* wurtzite aluminum nitride, interstitial Fe atom, charge state +2, free-carrier scattering neglected, defect concentration 1 × 10²⁰ cm⁻³: HSE06 (partly with r²SCAN force constants) + T-matrix and Boltzmann transport (remark: the same calculation in r2SCAN missed its lab check on dopants that give free carriers; the defect's scattering is probably a little low) average inverse relaxation time for phonon-defect scattering at 2 THz (force-constant change ΔK only) 0.20 ns⁻¹, average inverse relaxation time for phonon-defect scattering at 3 THz (force-constant change ΔK only) 1.0 ns⁻¹, average inverse relaxation time for phonon-defect scattering at 4 THz (force-constant change ΔK only) 3.0 ns⁻¹, average inverse relaxation time for phonon-defect scattering at 6 THz (force-constant change ΔK only) 30 ns⁻¹, average inverse relaxation time for phonon-defect scattering at 8 THz (force-constant change ΔK only) 98 ns⁻¹, average inverse relaxation time for phonon-defect scattering at 12 THz (force-constant change ΔK only) 110 ns⁻¹
* the reaction Ir(cyclo[CCHCHCHCH])* → Ir* + cyclo[CCHCHCHCH]* on Ir(111): optB88-vdW//rev-vdW-DF2 (remark: the same calculation in rev-vdW-DF2 missed its lab check) activation energy from the adsorbed reactant 0.88 eV
* SiC (polytype 3C, space group F-43m, dopant Ge, C-site dopant occupancy 3.7%, concentration 1.8×10²¹ cm⁻³), regularly spaced neutral dopants, constrained to the pristine r2SCAN cell, no SO coupling: r2SCAN meta-GGA (remark: not checked against measurements) conduction-band velocity normalised to the undoped value, after correction for supercell folding, at the energy to which one electron per dopant would fill the band 0.99, fraction of spectral weight remaining in the unfolded conduction band at the one-electron-per-dopant filling level 93 %, Ge-derived fraction of the conduction band (CB) at the nominal Fermi level for one electron per impurity 3.3 %, wavefunction weight of the undoped conduction band on the replaced atom, at the nominal Fermi level for one electron per impurity atom 1.1 %
* gas-phase reaction GeH3(OMe) → GeH4 + HCHO: ωB97M-V//PBE0-D3(BJ) (remark: not checked against measurements; a structure keeps a stray imaginary mode) single-step barrier height in enthalpy at 298 K 279.1 kJ/mol, Δ‡G (one step, 298 K, 1 bar) 281 kJ/mol, Δ‡G (one step, 500 K, 1 bar) 282 kJ/mol, Δ‡G (one step, 700 K, 1 bar) 284 kJ/mol
* amorphous InGaZnO4 (a-InGaZnO4), Ga atom (neighbours O at 1.81, 1.81 and 1.86 Å; nearest metal Ga at 3.16 Å; 1.88 Å from the defect) with the most spin in its sphere at an O vacancy (charge +1; the missing O was bonded to 2 In and 1 Ga; nearest metals In at 1.7 Å, Ga at 1.9 Å, In at 2.3 Å, Ga at 3.7 Å and Ga at 3.7 Å): HSE06 on r²SCAN geometries (remark: a learned potential made the glass; this form is never the stable one in HSE06) s contribution to the local spin moment in the PAW sphere 0.044 electrons, p contribution to the atom's net spin in its projector augmented-wave (PAW) sphere 0.067 electrons, local d spin magnetization in the PAW sphere 0.014 electrons
* gas-phase reaction Hf(MeCp)2(CH3)2 + cyclo[NHSiH2NHSiH2] → Hf(cyclo[NSiH2NHSiH2])(MeCp)(CH3)2 + MeCpH, second reactant: a molecular model of a silazane ring of two Si; surface modeled: silicon nitride; MeCpH: 1-methylcyclopentadiene: transition-state theory with Eckart tunneling on PW6B95-D3(BJ)//ωB97X-D3(BJ) (remark: not checked against measurements; a structure keeps a stray imaginary mode) log10(k_∞/cm³ molecule⁻¹ s⁻¹) at 100 °C -32.5, log10(k_∞/cm³ molecule⁻¹ s⁻¹) at 200 °C -29.0, log10(k_∞/cm³ molecule⁻¹ s⁻¹) at 300 °C -26.7, log10(k_∞/cm³ molecule⁻¹ s⁻¹) at 400 °C -25.0
* C [Fd-3m], F on C's site, charge -1, 2 unpaired electrons: PBEsol (partly with r²SCAN force constants) + T-matrix (remark: not checked against measurements; leaves out scattering by the defect's spin or reorientation; from a small supercell, whose images affect the defect strongly) resonant frequency of phonon–defect scattering 7.6 THz
* amorphous In-Zn oxide (In:Zn = 1:3), H atom (of a hydroxyl; nearest O at 0.977 and 1.91 Å; its O has Zn at 2.00 Å (which has 4 O), Zn at 2.17 Å (4 O), In at 2.33 Å (4 O)) at interstitial H (charge -1; as a hydroxyl; nearest metals Zn at 2.4 Å, Zn at 2.5 Å, Zn at 2.6 Å, Zn at 2.6 Å and Zn at 2.7 Å): LAK on r²SCAN geometries (remark: such values missed their lab check, which had only other elements; a learned potential made the glass; it may ionize in a larger cell; metals trap two of the electrons, and in HSE06 such forms are almost never as stable as charge +1) C_Q(²H) 0.257 MHz, quadrupolar asymmetry 0.02
* 4-layer stack of BN in Ab Bc Ca Ac stacking, stacking written from the bottom layer up, anion sites capitalized: DFT-LDA (remark: not checked against measurements) E_v vs. top-surface vacuum level -5.839 eV, CBM energy referenced to the top-surface vacuum level -1.962 eV
* amorphous SiO2 with 4.1 OH per nm², reaction O-H* + MoCl5 → O-MoCl4* + HCl at a full inhibitor layer of ethanol (bound by EtOH + OH* → C2H5O* + H2O; 3.4 per nm²), less one molecule per cell,, 1.45 nm² cell, gas at 10 Pa: transition-state theory on r²SCAN+rVV10 (remark: not checked against measurements; from a constrained structure, not a true saddle; one patch of a glass that a learned potential made; the slab has a lower form; with estimated vibrations) k_B T² d ln k/dT for the reaction from the adsorbed state at 400 °C 0.72 eV, log10 of the pre-exponential factor for the reaction from the adsorbed state in s⁻¹ at 400 °C 13.2, log10(k/s⁻¹) from the adsorbed state at 400 °C 7.8, log10 of the reaction probability per surface collision at 400 °C -2.2
* amorphous HfO2, one Ne atom, at one cell's bottleneck, in a ring of 4 Hf and 4 O atoms, centred 1.47 Å from the nearest atom of the undisturbed glass, closest contact Ne to O 2.12 Å: r²SCAN+rVV10 (remark: a learned potential made the glass; bonds of the glass change) jump distance 3.6 angstrom, maximum displacement of any glass atom between the initial and final states of the hop 0.3 angstrom, energy barrier for that single jump from its higher-energy side at coarser settings 1.19 eV, activation energy for that single hop out of the deeper well (coarser computational settings) 1.33 eV
* clean Ru(0001), reaction Ru(chd)(CO)3 → C9H7O3Ru* + H* (by C-H scission; Ru(chd)(CO)3 = tricarbonyl(1,3-cyclohexadiene)ruthenium) at a full inhibitor layer of bis(dimethylamino)dimethylsilane (bound by SiMe2(NMe2)2 → SiC6H17N2* + ½ H2; 1.9 per nm²), at a gas pressure of 10 Pa, in a 1.57 nm² simulation cell: transition-state theory on optB88-vdW//r²SCAN+rVV10 (remark: not checked against measurements; an unconfirmed saddle; no path to this product was searched; the inhibitors move aside, over an unknown barrier; with estimated vibrations) log10 of the backward rate constant (s⁻¹) at 250 °C -10.9
* non-crystalline Si4O5N2, reaction Si-N + HF → Si-F + H-N of one molecule with one Si-N bond, one representative 1.71 Å bond, attacked Si coordinated by 1 O and 3 N, leaving N by 3 Si at 113° and 119° to that bond: transition-state theory on r²SCAN+rVV10 (remark: not checked against measurements; a learned potential made the glass; the attacked bond doesn't fully break; no tunnelling or back reaction) log10 of the pre-exponential factor in s⁻¹ at 900 °C, including the zero-point contribution 12.4
* TiO2 (anatase, (101) surface, no adsorbates), ordered monolayer of the thiol C11H24OS (R-SH → RS* + H*, R = 11-hydroxyundecyl, H* on a surface anion), areal density 5.17 nm⁻², 2-molecule supercell: rev-vdW-DF2 (remark: this kind of calculation missed its lab check; such changes were mostly too negative; protons moved, so the layer isn't quite the equation's product) surface-dipole contribution to the work function change on coating (vacuum-level step, no band bending) -0.45 eV
* Si–O bond cleavage by HCl in the low-k organosilicate cluster model Si(CH3)(OH)2-OSiH3 in aqueous solution, reactants plus 3 explicit H2O, preformed etchant complex conc. 1 M, associative mechanism: ωB97M-V/SMD//B3LYP-D4 (remark: this method missed its lab check) relative Gibbs energy of the pre-reactive complex (25 °C, separated reactants as zero) 10.1 kJ/mol, Gibbs activation energy ΔG‡ of TS1 measured from the separate reactants (2 H transfers with formation of the Si-Cl bond, 25 °C) 83.5 kJ/mol, free energy ΔG of the reaction intermediate referenced to infinitely separated reactants (adduct, 25 °C) 82.6 kJ/mol, ΔG of the product complex vs. separated reactants (25 °C) 51.9 kJ/mol
* isolated Mn atom on defective free-standing ML 1T-HfS2 (one V_S, upper S sublayer): rev-vdW-DF2 on r²SCAN+rVV10 geometries (remark: the same calculation in r2SCAN+rVV10 missed its lab check) E_sheet + E_free atom − E_sheet+atom at the most stable site 3.04 eV, E_TS − E_free atom for penetration through the sheet -0.85 eV, lowest-energy-site energy with respect to an adatom on the pristine monolayer -0.48 eV, energy relative to an adatom on the pristine sheet at the transition state for passing through 1.71 eV
* Hf0.5Zr0.5O2 in the monoclinic P21/c phase, lattice-matched to the polar phase's (111) plane under +3% biaxial strain, own minimum-energy orientation, cation disorder from a single Hf16Zr16O64 SQS: GGA-PBEsol (remark: not checked against measurements) shortest lattice parameter of the pseudocubic cell 4.967 angstrom, b_pc (a_pc ≤ b_pc ≤ c_pc) 5.134 angstrom, longest pseudocubic lattice parameter 5.339 angstrom
* layered hexagonal (held flat) Al0.83Sc0.17N with Ga on 50% of the cation sites, stress-free, one quasi-random Ga24Al16Sc8N48 cell: r²SCAN+rVV10 (remark: not checked against measurements) relative energy with respect to the wurtzite phase 285.1 meV per formula unit
* gaseous Ni(C2H4), name: (ethylene)nickel: ωB97M-V//ωB97X-D3(BJ) multiplicity of the electronic ground state 1
* hexagonal intermetallic NbRh3 [P6_3/mmc], at the r2SCAN equilibrium geometry: HSE06 + Boltzmann transport with a constant mean free path (remark: the same calculation in r2SCAN missed its lab check; may not be converged) ordinary R_H at 295 K (H ∥ a, low-field limit, negative if electron-like) 1.01 ×10⁻¹⁰ m³/C, ordinary Hall resistivity per unit field ρ_H/B at 295 K for weak B along c (negative for electron-like conduction) 3.23 ×10⁻¹⁰ m³/C, ordinary Hall effect (OHE) coefficient averaged over orientations at 295 K (weak field, negative for electrons) 1.75 ×10⁻¹⁰ m³/C
* clean Si(100)-p(2×2) with buckled dimers, C atom (bonded to 2 H, N and C; one of 2 alike) of intact adsorbed SiH3(NEt2), coverage 0.85 × 10¹⁴ cm⁻²: r²SCAN+rVV10 (remark: at best metastable, as a reacted form is lower) bonded C–H distance 1.09 angstrom, bonded C–N distance 1.51 angstrom, length of the C–C bond 1.52 angstrom, z − z(top heavy atom of the adsorbate-free surface) 2.3 angstrom
* F adatom on freestanding 1L b-Sb (buckled antimonene): rev-vdW-DF2 (remark: such values missed their lab check) (0/1+) thermodynamic transition level above the valence band edge -0.17 eV, (0/1+) thermodynamic transition level below the conduction band edge 1.39 eV, vacuum-referenced (+1/0) charge transition level -5.12 eV, (1-/0) thermodynamic transition level above the valence band edge 0.59 eV, (1-/0) thermodynamic transition level below the conduction band edge 0.63 eV, vacuum-referenced (0/-1) charge transition level -4.36 eV
* elementary step CCCCC* + * → CCC* + C2* on Rh(211): rev-vdW-DF2 length of the breaking C-C bond at the TS 1.95 angstrom, modulus of the imaginary harmonic frequency of the transition structure on a rigid slab 379 cm-1, Bader charge on the adsorbate in the transition state (net) -1.23 e, E_ZPE(TS) − E_ZPE(IS) -0.05 eV
* the third transition state in the aqueous cleavage of the Si-Si bond of SiF2-Si on an edge of a ten-atom cage cut from silicon and capped with H, as on a (100) face (a cluster model of silicon) by OH⁻, 3 further explicit waters, etchant at 1 mol/L, associative path; at this point: H transfer: B3LYP-D4/C-PCM internuclear distance of the scissile Si–Si bond to the leaving group 4.159 angstrom, imaginary frequency (absolute value) 714 cm-1
* HfO2:Ga,Ta (12.5 and 12.5 cat%, respectively) in the monoclinic P21/c phase, no applied stress, one SQS realization with cell contents Hf24Ga4Ta4O64: r²SCAN+rVV10 Z*(Ga), mean 3.60 e, Z*(Hf), mean 5.16 e, Z*(Ta), mean 6.14 e, Z*(O), mean -2.54 e
* CrB-type yttrium monosilicide [Cmcm]: r2SCAN meta-GGA (remark: not checked against measurements) area fraction of open FS sheets 100 %
* wurtzite Al0.67Sc0.33N with Lu on 4.17% of the cation sites, stress-free, one quasi-random Al30Sc16Lu2N48 cell: r²SCAN+rVV10 volume per cation site 23.43 Å³, c/a axial ratio 1.518, average internal cell parameter u, in units of c 0.3980
* monoclinic tungsten trioxide [P2_1/c], B-on-W substitution: HSE06 hybrid DFT (remark: this charge state isn't settled) shortest B–O bond length, q = +3 1.36 angstrom, B off-site displacement, q = +3 1.49 angstrom, shortest B–O bond length, q = +2 1.36 angstrom, B off-site displacement, q = +2 1.43 angstrom, shortest B–O bond length, q = 0 1.39 angstrom, B off-site displacement, q = 0 1.01 angstrom
* amorphous multicomponent oxide with In, Ga and Zn cations in a mole ratio of 2:1:1, O atom (bonded to 2 In and 1 Ga; to 2 In, 1 Ga and 1 Zn without the defect; 3.15 Å from the defect) at interstitial H (charge -1; as a hydroxyl; nearest metals In at 2.6 Å, In at 2.7 Å, Zn at 2.8 Å, Ga at 2.8 Å and Zn at 3.2 Å): LAK on r²SCAN geometries (remark: such values missed their lab check; a learned potential made the glass; it may ionize in a larger cell; metals trap two of the electrons, and in HSE06 such forms are almost never as stable as charge +1; the sign means little, as η is near 1) ¹⁷O C_Q -3.92 MHz
* reaction of adsorbed Ta(C2H5)F4 with adsorbed H to form adsorbed TaF4 and adsorbed C2H6 on the Al-terminated (110) facet of Al3Ta: rev-vdW-DF2 (remark: this method missed its lab check; a lower minimum lies just before the saddle) activation energy E_a (reference: reactants adsorbed separately) 0.40 eV
* amorphous multicomponent oxide with In, Ga and Zn cations in a mole ratio of 4:1:1, O atom (bonded to 3 In and 1 Ga; 3.72 Å from the defect) at an O vacancy (charge 0; the missing O was bonded to 3 In and 1 Zn; nearest metals In at 1.7 Å, In at 2.1 Å, Zn at 2.3 Å, In at 2.4 Å and Zn at 3.3 Å): r2SCAN meta-GGA (remark: not checked against measurements; a learned potential made the glass; it may ionize in a larger cell; with the core hole its sign may differ) initial-state chemical shift of the O 1s binding energy from its mean in the defect-free film 0.53 eV, O 1s binding energy shift in the initial-state approximation, relative to the same atom without the defect -0.06 eV
* gas-phase reaction Ti(iBu)(NMe2)3 → Ti(NMe2)3 + iBu: ωB97M-V//PBE0-D3(BJ) DH_298 (bond dissociation enthalpy) 251.6 kJ/mol, free energy change ΔG for the reaction at 298 K, 1 bar 192 kJ/mol, free energy change ΔG for the reaction at 500 K, 1 bar 150 kJ/mol, free energy change ΔG for the reaction at 700 K, 1 bar 108 kJ/mol